Crystal	Space group	System	Method	Average volume per atom [Å^3/atom]
tetragonal Ba2FeNbO6	P4/mmm	P4/mmm order with 67% unlike pairs	GGA-PBEsol	13.1